formula	symmetry	case	method	result
Ba2HFCl2	P-4m2	on the lattice of Sr2HFCl2	DFT-r2SCAN	mean nearest-neighbour (NN) spacing 2.700 Å; mean distance d_avg of the 4 nearest atoms from the Ba site 2.527 Å
Sr2SiGeO6	P21	-	GW (G0W0 from r2SCAN)	calculated E_g^dir 6.902 eV